Simulation summary

Bi2Se (P-3m1, #164), Te atom occupying a Se lattice site (Te_Se) (6-fold site), 1-in-12 replacement | GGA-PBEsol | average DOS within approximately ±0.4 eV of the Fermi level 0.534 states/eV per atom
niobium gallium carbide MAX phase (P6_3/mmc, #194) | r²SCAN | average DOS within approximately ±0.4 eV of the Fermi level 0.383 states/eV per atom
CaIn2 (P63/mmc) | TPSS | average DOS within approximately ±0.4 eV of the Fermi level 0.190 states/eV per atom
NiAs-type SnCu (P63/mmc), Zn substituting for Cu, 1 in 16 | GGA-PBEsol | average DOS within approximately ±0.4 eV of the Fermi level 0.316 states/eV per atom
WNbS2Te2 (P3m1, #156), Bi atom occupying a Te lattice site (Bi_Te) (next to 3 Nb), 25% Bi doping | DFT-LDA (remark: doubtful) | average DOS within approximately ±0.4 eV of the Fermi level 0.419 states/eV per atom
L11 PdPt, neutral Pd-site vacancy (V_Pd), 32-atom supercell | DFT-LDA (remark: doubtful) | average DOS within approximately ±0.4 eV of the Fermi level 1.520 states/eV per atom
GaAuTe2 (P3m1, #156), Zn atom occupying a Ga lattice site (Zn_Ga), 11.1% Zn doping | DFT-LDA | average DOS within approximately ±0.4 eV of the Fermi level 0.299 states/eV per atom
ordered Ga0.6In0.4Sb (R3m, #160) | GGA-PBEsol (remark: doubtful) | average DOS within approximately ±0.4 eV of the Fermi level 0.057 states/eV per atom
MoNb2N3 (P-6m2, #187), Ta atom occupying a Nb lattice site (Ta_Nb), 1-in-8 replacement | r²SCAN | average DOS within approximately ±0.4 eV of the Fermi level 0.303 states/eV per atom
SnTiSe4 (P-3m1, #164), Bi atom occupying a Se lattice site (Bi_Se) (next to 3 Sn), 25% Bi doping | PBE+D3(BJ) | average DOS within approximately ±0.4 eV of the Fermi level 0.452 states/eV per atom
Al2InN2P (P3m1, #156), Ge atom occupying a N lattice site (Ge_N) (next to 1 Al), 1-in-8 replacement | BLYP | average DOS within approximately ±0.4 eV of the Fermi level 0.169 states/eV per atom
Mo4TaSc (F-43m, #216), W atom occupying a Mo lattice site (W_Mo), 25% W doping | r²SCAN | average DOS within approximately ±0.4 eV of the Fermi level 0.481 states/eV per atom
CuSeS (Pmn2_1, #31) | GGA-PBE | average DOS within approximately ±0.4 eV of the Fermi level 0.466 states/eV per atom | mixing energy relative to CuS2 and CuSe2 in the Pnnm structure 16.64 meV atom⁻¹
Al3NiCo2 (P-3m1, #164) | r2SCAN+rVV10 | average DOS within approximately ±0.4 eV of the Fermi level 0.298 states/eV per atom | spin polarisation near the Fermi level 31.48 % | highest spin magnetic moment among all atomic sites 0.834 μB
AlAg (P4/mmm) | GGA-PBE | average DOS within approximately ±0.4 eV of the Fermi level 0.358 states/eV per atom
ordered TiGe0.25Si1.75 (C2, #5) | DFT-LDA | average DOS within approximately ±0.4 eV of the Fermi level 0.345 states/eV per atom